First-principles data

[PET-OMAD-S (machine-learned potential)] tetragonal Ga₈P₇Sb [No. 121], +1.6% biaxial (001) strain at constant perpendicular cell length: energy relative to the unstrained cell = 5.436 meV/atom, mean in-plane stress, positive in tension = 2.500 GPa
[PET-OMat-S (machine-learned potential)] monoclinic Ga₃Al₅Co₆ [No. 6], Pm ordering, 50% unlike pairs: energy relative to the Pm order with 75% unlike pairs = 0.898 meV/atom
[SOGGA] cubic MgCoMn₂ [No. 216] (remark: not the ground state): elastic constant C12 = 125.6 GPa, elastic constant C44 = 63.78 GPa, largest spin moment on one atom = 3.271 μB, Poisson's ratio (Hill average) = 0.392
[vdW-DF-C09] Sn3Si2 [R-3m], +2% biaxial strain in the (0001) plane, other dimensions held: density of states within about 0.2 eV of the Fermi level = 0.047 states/eV per atom, energy relative to the unstrained cell = 9.141 meV/atom, mean in-plane stress, positive in tension = 2.357 GPa
[r²SCAN] monoclinic SnPTe₃ [No. 11]: density of states within about 0.2 eV of the Fermi level = 0.384 states/eV per atom
[r2SCAN+D3(BJ)] trigonal AlGaIn₂P₄ [No. 156]: shear modulus (Hill average) = 41.88 GPa, Young's modulus (Hill average) = 107.3 GPa, elastic constant C11 = 141.2 GPa, elastic constant C12 = 57.10 GPa, elastic constant C13 = 41.37 GPa
[MGGAC] cubic InAuNi₂ [No. 221]: calculated band gap = 0.00 eV
[HSE06+D3(BJ)] triclinic C₁₇H₁₀N₅O₈Te₄ [No. 2] (remark: doubtful: the cell isn't fully relaxed; without LO-TO splitting): top optical phonon = 3347 cm⁻¹
[GGA-PBEsol] orthorhombic dilithium metasilicate [No. 36], +3.6% [010] uniaxial strain (remark: without LO-TO splitting): top optical phonon = 1002 cm⁻¹
[WC] tetragonal Ga₂TeS [No. 123]: density of states within about 0.2 eV of the Fermi level = 0.352 states/eV per atom, mean Fermi velocity = 8.881 10⁵ m/s
[HSE06+D3(BJ)] orthorhombic WTiV₂S₈ [No. 25]: net moment = 0.15 μB per atom
[MACE-MPA-0 (machine-learned potential)] monoclinic Ge₂Sb₂Te₃S₂ [No. 8] (remark: without LO-TO splitting): top optical phonon = 248 cm⁻¹
[Stillinger-Weber (force field)] 15R-ZnS [R3m], +1.5% shear strain between [1-100] and [11-20]: energy relative to the unstrained cell = 0.314 meV/atom, shear stress = 0.341 GPa
[r²SCAN] hexagonal trimanganese silicide [No. 194] (remark: not the ground state; doubtful): orbital moment of the most magnetic element = -0.001 μB
[GGA-PBE] cubic Co₃Cr₃C [No. 227]: lattice constant a = 10.50 Å
[GGA-PBEsol] trigonal WV₂N₃ [No. 143], +2% biaxial (0001) strain at constant perpendicular cell length: density of states within about 0.4 eV of the Fermi level = 0.652 states/eV per atom, energy relative to the unstrained cell = 17.31 meV/atom, mean in-plane stress, positive in tension = 13.96 GPa